We ran r²SCAN on Sc₂AsSe [I4₁/amd, #141] and found that its variation of reflectance R with polarisation at 633 nm is 2 points and its a* minus b* in the CIE L*a*b* colour space is 3.8.